Simulation summary

ordered In0.125Ga0.5Al0.375Sb (R3m, #160), external pressure of 1 GPa by PBE+D4 → cell volume per atom 29.2 Å^3/atom